Computed values

Within TPSS, Ga4Pt2ScSr (Amm2, no. 38) (remark: doubtful: it includes the strain energy of another functional's geometry) is found to have an E_form of -0.74 eV/atom.